crystal & space group & case & functional & ionization energy [eV] \\
\hline
Hf1 S3 Se3 Zr2 & - & 2D form & DFT (PBEsol) & 5.72 \\
BaCdO2 & Pnma & (001) surface, 17.9 Å film & DFT (PBEsol) & 5.40 \\